Calculations on Ba2Hg intermetallic (I4/mmm, no. 139) with r2SCAN yield a ρ(300 K) of 39.2 micro-ohm cm. With r2SCAN, we obtain for the actinium platinum beryllium carbide AcPt2Be2C (I4/mmm, no. 139) a ρ(300 K) of 8.8 micro-ohm cm. Calculations on SrAg2 (Imma) with r2SCAN yield a ρ(300 K) of 10.2 micro-ohm cm. Calculations on the yttrium aluminum germanide YAlGe (Cmcm, no. 63) with PBEsol yield a ρ(300 K) of 18.8 micro-ohm cm. With PBEsol, we obtain for Hf2CBi (P63/mmc, no. 194) a ρ(300 K) of 15.2 micro-ohm cm. With PBEsol, we obtain for LiBi2 intermetallic (Fm-3m, no. 225) a ρ(300 K) of 14.8 micro-ohm cm. Calculations on the potassium boride KB6 (Pm-3m, no. 221) with r2SCAN yield a ρ(300 K) of 7.7 micro-ohm cm. Calculations on NiAl2 intermetallic (Fm-3m, no. 225) with PBEsol yield a ρ(300 K) of 5.2 micro-ohm cm. With r2SCAN, we obtain for the lanthanum zinc silicide LaZn2Si2 (I4/mmm, no. 139) a ρ(300 K) of 20.9 micro-ohm cm. With r2SCAN, we obtain for Hf4Sn3B4 (R3m) a ρ(300 K) of 10.9 micro-ohm cm. With r2SCAN, we obtain for Sc2RuBe intermetallic (P4/mmm, no. 123) a ρ(300 K) of 17.1 micro-ohm cm. Calculations on Sr2Mg3Cd intermetallic (R-3m, no. 166) with r2SCAN yield a ρ(300 K) of 21.3 micro-ohm cm. With PBEsol, we obtain for antiperovskite Sc3SnC a ρ(300 K) of 23.1 micro-ohm cm. With r2SCAN, we obtain for NbPS (Immm, no. 71) a ρ(300 K) of 98.3 micro-ohm cm. Calculations on the indium niobium sulfide InNbS2 (P63/mmc, no. 194) with PBEsol yield a ρ(300 K) of 58.2 micro-ohm cm. Calculations on the holmium nickel phosphide HoNiP2 (I-4m2, no. 119) with r2SCAN yield a ρ(300 K) of 20.7 micro-ohm cm. Calculations on the thorium beryllium aluminum silicide Th2BeAl2Si (Imm2, no. 44) with r2SCAN yield a ρ(300 K) of 22.1 micro-ohm cm. Calculations on Zr2AsN (P63/mmc, no. 194) with r2SCAN yield a ρ(300 K) of 22.3 micro-ohm cm. With PBEsol, we obtain for Cu3Au-type LiAu3 a ρ(300 K) of 7.8 micro-ohm cm. Calculations on LuRh3 intermetallic (Pm-3m, no. 221) with PBEsol yield a ρ(300 K) of 15.7 micro-ohm cm. With PBEsol, we obtain for LiReIr4Zn2 intermetallic (P-6m2, no. 187) a ρ(300 K) of 15.8 micro-ohm cm. With r2SCAN, we obtain for the magnesium rhodium hydride MgRhH (Pmma, no. 51) a ρ(300 K) of 12.6 micro-ohm cm. With PBEsol, we obtain for HfCuSiAs (P4/nmm) a ρ(300 K) of 16.8 micro-ohm cm. Calculations on La3AsBr3 (Pm-3m, no. 221) with r2SCAN yield a ρ(300 K) of 37.9 micro-ohm cm. Calculations on Pt2Al3 intermetallic (P-3m1, no. 164) with r2SCAN yield a ρ(300 K) of 6.0 micro-ohm cm. With PBEsol, we obtain for HfCu2 intermetallic (I4/mmm, no. 139) a ρ(300 K) of 35.5 micro-ohm cm. Calculations on CuAuSn2 (P-3m1) with r2SCAN yield a ρ(300 K) of 8.1 micro-ohm cm. Calculations on LiPdF2 (R-3m) with r2SCAN yield a ρ(300 K) of 9.2 micro-ohm cm. Calculations on Ta2ReTc intermetallic (Fm-3m, no. 225) with r2SCAN yield a ρ(300 K) of 4.3 micro-ohm cm. Calculations on RaIr2Si2 (I4/mmm) with r2SCAN yield a ρ(300 K) of 21.8 micro-ohm cm. With PBEsol, we obtain for Ni3N (R-3c) a ρ(300 K) of 26.8 micro-ohm cm. Experimentally, Ni3N (P6322) has a resistivity of 152 μΩ cm (300 K). With PBEsol, we obtain for the titanium vanadium tin nitride Ti3VSn2N2 (P3m1, no. 156) a ρ(300 K) of 21.1 micro-ohm cm.